Computed values

We ran r²SCAN+rVV10 on the (001) surface plane of CH3NH3AsO2·H2O in P2_1 (outermost layer H, subsurface O, from the bulk band edges) and found that its electron affinity is 1.34 eV.

When the (101) surface plane of ZnMgSr4 in P4/mmm (outermost layer Sr, subsurface Sr and MgZn) is calculated with r²SCAN, the directionally averaged tensile surface stress is 0.1 N/m.